Simulation summary

DFT (PBE) run on CoNiSi4 (101) surface (space group P4/mmm, tetragonal), 6.2 Å film finished: surface energy = 1.24 J m-2
revPBE+D3(BJ) run on Al2SSe, isolated sheet (remark: doubtful) finished: E_vac − E_VBM = 5.87 eV